Calculated properties

| compound | case | functional | remark | result |
|---|---|---|---|---|
| non-crystalline ZrSiO4 | reaction Si-O + H2 → Si-H + H-O of one molecule with one Si-O bond, at one typical 1.67 Å bond of the attacked SiO4 unit, leaving O shared by 1 Si and 2 Zr, its other bonds at 126° and 129° to this one | PBE0-D3(BJ) on r2SCAN+rVV10 geometries | the same calculation in r2SCAN+rVV10 missed its lab check on reaction energies; a learned potential made the glass; the search is unsure in glasses with a metal | net reaction energy E_rxn (reference: molecule in vacuum and empty glass matrix, negative values favorable) 1.89 eV |
| half-monolayer (2×1) phase of O in triply coordinated sites on W(110) | surface W atom (bonded to 2 O and 10 W, and to C of the adsorbate; 1.1 Å below the adsorbate-free surface's top heavy atom) beside the adsorbed product of the step InMe3 → InMe2* + Me*, coverage 0.88 × 10¹⁴ cm⁻² | r2SCAN ΔSCF on r2SCAN+rVV10 geometries | its lab check passed, but had no case like this; the product may have lower forms | W 4f7/2 core-level binding energy relative to E_F (calibrated against one experimental peak) 31.87 eV; W 4f7/2 binding energy shift relative to the substrate peak 0.48 eV; initial-state component of the W 4f7/2 binding energy shift with respect to the substrate line 0.58 eV; final-state contribution to the W 4f7/2 core-level shift relative to the substrate peak -0.10 eV |
| Mg_Ti at the 180° domain wall parallel to (100) in the tetragonal phase of BaTiO3 | a and b locked to those of SrTiO3, defect with q = -2 at (0.5, 0.5, 0.5) (non-polar parent cell, fractional), A_wall = 65 Å² per defect | PBEsol on r2SCAN+rVV10 geometries | not checked against measurements; the defect partly reverses its neighbours; uncorrected for its images' field, which can attract the wall | domain-wall binding energy of the defect (positive = bound) 0.034 eV; absolute domain-to-domain energy difference of the defect 0.000 eV |
| amorphous InGaZnO4 (cooled at 3 K/ps) | O atom (bonded to 1 In and 2 Ga; 3.97 Å from the defect) at an O vacancy (charge +2; the missing O was bonded to 1 Ga and 2 Zn; nearest metals Zn at 2.1 Å, Ga at 2.1 Å, Zn at 2.9 Å, In at 2.9 Å and Ga at 3.1 Å) | r2SCAN | not checked against measurements; a learned potential made the glass; includes a lasting rearrangement of the glass; without the cell's charged background, about 0.2 eV higher per unit of positive charge; with the core hole its sign may differ | O 1s XPS binding energy shift (initial-state approximation) referenced to the mean of all O sites in the defect-free film 0.41 eV; initial-state chemical shift of the O 1s XPS binding energy from the same atom's defect-free value 0.39 eV |